Computed values

3C-SiC (space group F-43m), neutral H interstitial, 54-atom cell, C-rich / optB88-vdW (remark: doubtful: it includes the strain energy of another functional's geometry) / formation energy 2.9 eV